First-principles data

HSE06 run on 4H-silicon carbide (P6_3mc, #186), Si_C–Vac_C pair, 4H polytype, charge +1, spin 1/2, on the quasi-cubic site of C and the quasi-cubic site of C, about C1 symmetry, nucleus: C with 4 Si at 1.86 to 1.91 Å, 4.96 Å from the atom with the most spin finished: A(¹³C) principal value (smallest in magnitude) = 23.2 MHz, intermediate-magnitude principal value of the ¹³C hyperfine tensor = 23.4 MHz, A(¹³C) principal value (largest in magnitude) = 36.3 MHz, core contribution to A_iso(¹³C) = -4.30 MHz